Computed values

Ag₂ZnPbS₄ [I-42m, no. 121], (100)-plane biaxial strain: -1.2%
functional: PBE
c-axis lattice parameter: 11.87 Å
theoretical density: 5.290 g cm⁻³
average nearest-neighbour interatomic distance: 2.439 Å
distance from sulfur to the closest atom in its first coordination shell: 2.371 Å
distance from S to its farthest first-shell neighbor: 2.606 Å
strain perpendicular to the (100) plane: 1.774 %

SrPt₂As₂ [P4/nmm, no. 129], uniaxial [100] strain of +0.75%
functional: PBE
c-axis lattice parameter: 9.920 Å
theoretical density: 10.13 g cm⁻³
average nearest-neighbour interatomic distance: 2.708 Å
distance from arsenic to the closest atom in its first coordination shell: 2.523 Å
distance from As to its farthest first-shell neighbor: 2.615 Å
mean transverse normal strain: -0.278 %

Ta₃Ti₂V₂C₇ [R-3m, no. 166], (11-20)-plane biaxial strain: +1.5%
functional: PBEsol
c-axis lattice parameter: 52.85 Å
theoretical density: 9.529 g cm⁻³
average nearest-neighbour interatomic distance: 2.153 Å
distance from carbon to the closest atom in its first coordination shell: 2.109 Å
distance from C to its farthest first-shell neighbor: 2.220 Å
strain perpendicular to the (11-20) plane: -0.805 %

delafossite CuLaO₂ [R-3m, no. 166]
functional: PBEsol
remark: doubtful
c-axis lattice parameter: 16.81 Å
measured: a = 3.833, c = 17.092 Å (delafossite)